Computed values

Within optB86b-vdW, Al$_{5}$CoW (P4/mmm, tetragonal) is found to have a formation energy per atom of -0.18 eV per atom.

Within r²SCAN, Mg2Cd3Se5 (R-3m) (remark: without LO-TO splitting) is found to have a maximum zone-center phonon frequency (no LO-TO splitting) of 299 1/cm.

Within B3LYP, CuK$_{2}$RbSe$_{2}$ (I4/mmm, tetragonal) is found to have a theoretical band gap of 2.96 eV.

Within HSE, Tl$_{2}$Ga$_{2}$In$_{3}$P$_{7}$ (R3m, rhombohedral) is found to have a volume of 24.6 A^3/atom.

Within r2SCAN+D3(BJ), Sn7GeAs8Se8 (P2) (at 1 GPa) is found to have a lowest optical phonon frequency at Γ (imaginary shown as negative) of 23.74 1/cm.

Ga$_{3}$PAs$_{2}$ (I$\bar{4}$m2, tetragonal) (under biaxial strain of +1.2% in the (001) plane) was studied in WC, where its volume equals 22.5 A^3/atom.

Ca6ZrS8 (Fm-3m) was studied in PET-OMat-S (machine-learned potential), where its Voigt–Reuss–Hill shear modulus equals 33.19 GPa, its Hill Young's modulus E$_{H}$ equals 81.74 GPa, its elastic tensor component C$_{11}$ equals 105.8 GPa, its elastic tensor component C$_{12}$ equals 23.22 GPa, its elastic tensor component C$_{44}$ equals 28.67 GPa and its Poisson's ratio ν$_{H}$ in the Hill approximation equals 0.232.

Ag$_{4}$LuLa$_{3}$O$_{4}$ (I4mm, tetragonal) was studied in r2SCAN+D3(BJ), where its D(E) averaged from about 0.4 eV below to about 0.4 eV above E$_{F}$ equals 0.214 states/eV per atom.

Within SevenNet-0 (machine-learned potential), TiAgZn (P-6m2) is found to have a lowest optical phonon frequency at Γ (imaginary shown as negative) of 37.84 1/cm.

Within GGA-PBEsol, RhCe$_{2}$ (R$\bar{3}$m, rhombohedral) is found to have a mass per unit volume of 9.387 g/cc, a mean nearest-neighbour distance of 2.793 angstrom, an a of 4.054 angstrom, a unit-cell edge length c of 14.29 angstrom and an average Ce-site bond length (3 nearest neighbors) of 2.793 angstrom.

Within optB88-vdW, TiNbSi (I4/mmm, tetragonal) (remark: doubtful: it includes the strain energy of another functional's geometry) is found to have a formation energy per atom of -0.57 eV per atom.

Within r2SCAN+D3(BJ)-ATM, ordered AgAl$_{0.5}$Ga$_{0.5}$S$_{2}$ (I$\bar{4}$, tetragonal) is found to have a mean electronic dielectric constant ε$_{∞}$ of 5.734, a zero-frequency electronic refractive index (directional average) of 2.394 and a Δn (n$_{e}$ − n$_{o}$) of -0.071.

Experimentally, HfO2 (monoclinic, P21/c) has a band gap of 5.7 eV. HfO$_{2}$ (P4$_{2}$/nmc, tetragonal) was studied in DD-RSH-CAM, where its theoretical band gap equals 7.32 eV.

Fr2RbBiF6 (Fm-3m) was studied in HSE, where its a equals 9.947 angstrom, its mass per unit volume equals 5.766 g/cc, its mean nearest-neighbour distance equals 2.558 angstrom and its average F nearest-neighbor distance equals 2.259 angstrom.

AlAg$_{2}$Y (P6$_{3}$/mmc, hexagonal) was studied in LAK, where its D(E) averaged from about 0.2 eV below to about 0.2 eV above E$_{F}$ equals 0.522 states/eV per atom.

Within MACE-MPA-0 (machine-learned potential), Pb$_{3}$C$_{2}$Ge (Imm2, orthorhombic) is found to have a formation energy per atom of 1.08 eV per atom.

Zr4SnC2As (P-6m2) was studied in PET-OMAD-S (machine-learned potential), where its volume equals 16.8 A^3/atom.

ordered Ba$_{0.25}$Ca$_{0.75}$ZnGe (C2/m, monoclinic) (uniaxial strain ∥ [001]: -2.4%) was studied in r²SCAN (remark: without LO-TO splitting), where its maximum zone-center phonon frequency (no LO-TO splitting) equals 249 1/cm.

Within r²SCAN, ordered Sr$_{0.5}$Ca$_{0.5}$ScPO (Pm, monoclinic) is found to have a hole conductivity effective mass (directional harmonic mean) of 0.666 m₀ and a highest phonon frequency at q = 0 for the cell used in the calculation of 589.2 1/cm.

TaLaSr$_{2}$O$_{6}$ (R$\bar{3}$, rhombohedral) was studied in SevenNet-0 (machine-learned potential) (remark: without LO-TO splitting), where its maximum zone-center phonon frequency (no LO-TO splitting) equals 736 1/cm.

Within r²SCAN, HfPtAgCu (I-4m2) is found to have a room-temperature resistivity of 31.3 micro-ohm cm.

Within GGA-PBEsol, FeLaCa$_{2}$O$_{6}$ (Fm$\bar{3}$m, cubic) (remark: not the ground state) is found to have a magnetic moment of 0.30 Bohr magnetons per atom.

ordered CsBaAs$_{0.5}$Sb$_{0.5}$ (P4mm, tetragonal) (at 0.5 GPa) was studied in GGA-PBEsol, where its lowest optical phonon frequency at Γ (imaginary shown as negative) equals 22.22 1/cm.

Within GGA-PBEsol, ordered In$_{2}$CS$_{0.5}$Se$_{0.5}$ (I$\bar{4}$, tetragonal) (remark: without LO-TO splitting) is found to have a maximum zone-center phonon frequency (no LO-TO splitting) of 617 1/cm.